Calculated properties

compound	space group	system	functional	remark	result
Co2HfSi2	I4/mmm	(100) surface, 9.3 Å film	GGA-PBE	-	D(E) averaged from about 0.2 eV below to about 0.2 eV above E_F 0.897 states/eV per atom
ordered Ta0.5Nb0.5N(100) surface	#44	8.8-Å-thick slab	LDA	-	D(E) averaged from about 0.2 eV below to about 0.2 eV above E_F 0.535 states/eV per atom
Ga5SbP6	P1	-	GGA-PBEsol	doubtful: the gap is so narrow that the bands may be crossed or inverted	calculated E_g 0.0 eV
rubidium iron arsenide (RbFe2As2)	#139	(101) slab, 3.6-Å-thick slab	CHGNet 0.3.0 (machine-learned potential)	-	E_surf 0.6 J m-2